First-principles data

We ran BEEF-vdW on Sr₆Au₉Ag₃Al₁₀Cd₂ [P1] (middle pair) and found that its DOS within ~0.4 eV of EF is 0.477 states/eV per atom.
We ran AK13 on CaWO4 [C2/c] and found that its calculated largest eigenvalue gap in the neighborhood of the Fermi level is 4.745 eV and its calculated energy gap between occupied and unoccupied states is 4.745 eV.
When a neutral N vacancy (site 1 of 2) in In₈N₃As₅ [I4̄m2] (32-atom supercell, elemental reference states) is calculated with PBEsol, the E_f is 0.27 eV.
We ran PBEsol on the Ti₂PtAl₃(101̄0) surface [P6₃/mmc] (d_slab = 8.9 Å) and found that its surface energy per unit area is 1.70 J m-2.
We ran r²SCAN+rVV10 on B at the C position (next to 1 Nb and 5 Ti) in Ti₃Nb₂C₄ [C2/m] (substitution level 1/12) and found that its ΔE_sub is 1.11 eV.
When Nb at the vanadium position in Mg₃V₂O₈ [Cmce] (substitution level 1/4) is calculated with r²SCAN+rVV10, the ΔE_sub is -0.72 eV.
We ran SOGGA on the MgAg₂Cu(110) surface [Fm3̄m] (d_slab = 8.9 Å) (remark: doubtful: it includes the strain energy of another functional's geometry) and found that its surface energy per unit area is 1.21 J m-2.
When the In₈Al(100) surface [I4/mmm] (d_slab = 10.1 Å) is calculated with HISS, the workfunction is 3.92 eV.